reaction Zn(C2H5)(acac)* → Zn(acac)* + C2H5* on Co(0001), acac: acetylacetonate | r²SCAN+rVV10//rev-vdW-DF2 (remark: the same calculation in rev-vdW-DF2 missed its lab check) | energy of the transition state relative to the gas-phase reactant: -1.82 eV
the reaction HCHO* → CH2* + O* on Mo(110) precovered with 6.2 I per nm², 1.12 nm² cell | r²SCAN+rVV10//rev-vdW-DF2 (remark: the same calculation in rev-vdW-DF2 missed its lab check on clean surfaces' barriers; any barrier to entering the layer is left out) | energy of the transition state relative to the gas-phase reactant: -1.24 eV
SiH3Cl* → SiH3* + Cl* on a RuSi(110) slab (CsCl type, Ru/Si-terminated) with a preadsorbed O coverage of 13.4 nm⁻², lateral cell area: 0.97 nm² | rev-vdW-DF2 (remark: this method missed its lab check on clean surfaces' barriers; the layer has a lower arrangement that the search missed; the barrier may be too high, as the path starts above the reactants' lowest state; the surface itself rearranges; counts from the reactant's rearranged layer; the top may be too high, as its layer is in a higher form than the reactant's; may include a further rebuilding of the surface) | energy of the transition state relative to the gas-phase reactant: 2.22 eV
step HCOOH* → COOH* + H* on TMM-precovered Ru(10-15) (2.2 TMM/nm²), 1.35 nm² cell, tmm: trimethylenemethane | rev-vdW-DF2 (remark: this method missed its lab check on clean surfaces' barriers; the layer has a lower arrangement that the search missed; the barrier may be too high, as the path starts above the reactants' lowest state; counts from the reactant's rearranged layer; the top may be too high, as its layer is in a higher form than the reactant's; the search may have missed a lower arrangement of the layer; any barrier to entering the layer is left out) | energy of the transition state relative to the gas-phase reactant: -0.71 eV
hydrogen loss from adsorbed CH3OH (CH3OH* → CH3O* + H*) on the Rh(111) slab carrying 1.9 preadsorbed C5H4Me groups per nm², lateral cell area: 1.57 nm² | r²SCAN+rVV10//rev-vdW-DF2 (remark: the same calculation in rev-vdW-DF2 missed its lab check on clean surfaces' barriers; any barrier to entering the layer is left out; the slab's lower magnetic state isn't used) | energy of the transition state relative to the gas-phase reactant: -0.03 eV
the reaction HCl* → Cl* + H* on Si-terminated IrSi(011) (axes b < a < c) precovered with 8.9 Cl per nm², 1.57 nm² cell | RPBE//rev-vdW-DF2 (remark: any barrier to entering the layer is left out) | energy of the transition state relative to the gas-phase reactant: 0.93 eV
O2_ad → 2 O_ad on Ir(211) with a preadsorbed O layer of 9.1 atoms nm⁻², lateral cell area: 1.09 nm² | rev-vdW-DF2 (remark: this method missed its lab check on clean surfaces' barriers; the layer has a lower arrangement that the search missed; the layer rearranges into a higher form than its reference, and a lower one may exist; the search may have missed a lower arrangement of the layer; any barrier to entering the layer is left out) | energy of the transition state relative to the gas-phase reactant: -0.86 eV
the reaction Ni(CH2CHCH2)(Cp)* → Ni(CH2CHCH)(Cp)* + H* on Ni-terminated δ-Ni2Si(100) (axes b < a < c) precovered with 7.6 H per nm², 1.05 nm² cell | RPBE//rev-vdW-DF2 (remark: the barrier may be too high, as the path starts above the reactants' lowest state; the layer rearranges into a higher form than its reference, and a lower one may exist) | energy of the transition state relative to the gas-phase reactant: 1.37 eV